First-principles data

Calculations on Ti2MoCN2 (space group P3m1) with LAK yield a density of electronic states g(E) within roughly 0.2 eV on either side of the Fermi level of 0.426 states/eV per atom.

Calculations on orthorhombic ordered AuGa0.5Al1.5 (space group Pmmm) (at 6 GPa) with PW91 yield a density of electronic states g(E) within roughly 0.2 eV on either side of the Fermi level of 0.376 states/eV per atom.

Calculations on Li3Zn2Bi2 (space group C2/m) with vdW-DF yield a density of electronic states g(E) within roughly 0.2 eV on either side of the Fermi level of 0.274 states/eV per atom.

With r2SCAN meta-GGA, we obtain for B2 ScAl (space group Pm-3m) a density of electronic states g(E) within roughly 0.2 eV on either side of the Fermi level of 0.378 states/eV per atom and an avg. Fermi velocity v_F of 5.004 10⁵ m/s.

Calculations on hexagonal LaIr3Ge2 (space group P6/mmm) (+3% [1-100] uniaxial strain) with GGA-PBE yield a density of electronic states g(E) within roughly 0.2 eV on either side of the Fermi level of 0.313 states/eV per atom, an E_strained − E_unstrained of 11.78 meV/atom and a σ_uniaxial (tensile > 0) of 6.701 GPa.

With DFT-LDA, we obtain for Au3Cu3Sn2 (space group P-6m2) (+2% biaxial strain in the (0001) plane, other dimensions held) a density of electronic states g(E) within roughly 0.2 eV on either side of the Fermi level of 0.278 states/eV per atom.

With GGA-PBE, we obtain for monoclinic Ta5NbN3 (space group Cm) (-1% (001) biaxial strain) a density of electronic states g(E) within roughly 0.2 eV on either side of the Fermi level of 0.360 states/eV per atom, an E_strained − E_unstrained of 3.935 meV/atom and a mean in-plane stress σ_∥ (positive = tensile) of -4.610 GPa.

Calculations on cubic RbTl2Bi (space group Fm-3m) (+0.8% (001) biaxial strain) with PW91 yield a density of electronic states g(E) within roughly 0.2 eV on either side of the Fermi level of 0.180 states/eV per atom and an avg. Fermi velocity v_F of 5.607 10⁵ m/s.

Calculations on orthorhombic V2S5 (space group Cmmm) (at 1.5 GPa) with DFT-LDA yield a density of electronic states g(E) within roughly 0.2 eV on either side of the Fermi level of 0.727 states/eV per atom and a largest on-site spin moment of 0.002 Bohr magnetons.

Calculations on orthorhombic ordered Ta0.5Nb0.5P (space group Pmm2) (+2% [010] uniaxial strain) with GGA-PBEsol (remark: doubtful) yield a density of electronic states g(E) within roughly 0.2 eV on either side of the Fermi level of 0.107 states/eV per atom.

With DFT-LDA, we obtain for B2 TiNi (space group Pm-3m) (at 9 GPa) a density of electronic states g(E) within roughly 0.2 eV on either side of the Fermi level of 1.288 states/eV per atom and an avg. Fermi velocity v_F of 3.702 10⁵ m/s.

Calculations on monoclinic Ru4Cu3Al3 (space group C2/m) (-1.5% (001) biaxial strain) with DFT-LDA yield a density of electronic states g(E) within roughly 0.2 eV on either side of the Fermi level of 0.771 states/eV per atom.

With WC, we obtain for AuCu3 (space group R-3m) a density of electronic states g(E) within roughly 0.2 eV on either side of the Fermi level of 0.304 states/eV per atom and an avg. Fermi velocity v_F of 10.54 10⁵ m/s.

Calculations on cubic Mo6CoIr (space group Pm-3) (-0.75% (111) biaxial strain) with PW91 yield a density of electronic states g(E) within roughly 0.2 eV on either side of the Fermi level of 1.246 states/eV per atom, a spin polarization P close to the Fermi level of -10.66 % and a largest on-site spin moment of 1.093 Bohr magnetons.

With r2SCAN meta-GGA, we obtain for a two-dimensional structure of NbWS4 (uniaxial strain ε_yy = +2%, y in-plane and ⊥ shortest lattice vector) a density of electronic states g(E) within roughly 0.2 eV on either side of the Fermi level of 0.405 states/eV per atom.

Calculations on cubic MgAg2 (space group Fd-3m) (cell parameters taken from MgCu2) with rVV10 yield a density of electronic states g(E) within roughly 0.2 eV on either side of the Fermi level of 0.420 states/eV per atom.